First-principles data

| formula | case | theory | remark | initial-state contribution to the O 1s binding energy shift from the average over O atoms in the defect-free film [eV] | initial-state oxygen 1s core-electron binding energy minus that of the same atom without the defect [eV] |
|---|---|---|---|---|---|
| amorphous InGaZnO4 | O atom (bonded to 2 In, 1 Ga and 1 Zn; 3.42 Å from the defect) at interstitial H (charge +1; as a hydroxyl; nearest metals Ga at 2.3 Å, In at 2.6 Å, Ga at 2.6 Å, Zn at 2.7 Å and Ga at 2.9 Å) | r²SCAN | not checked against measurements; a learned potential made the glass; without the cell's charged background, about 0.2 eV higher per unit of positive charge; with the core hole its sign may differ | -0.37 | -0.04 |